First-principles data

According to r2SCAN with semicore states, the 96 O atoms in InGaZnO4 in the amorphous phase (defect-free, quenched sample 4) (remark: such values missed their lab check; a learned potential made the glass) has a site-averaged absolute value of C_Q for ¹⁷O (all O sites) of 3.66 MHz, a mean absolute value of C_Q (e²qQ/h) for ¹⁷O at the 54 sites bound to 3 metal centres of 4.63 MHz and a mean absolute value of C_Q (e²qQ/h) for ¹⁷O at the 42 sites bound to 4 metal centres of 2.41 MHz.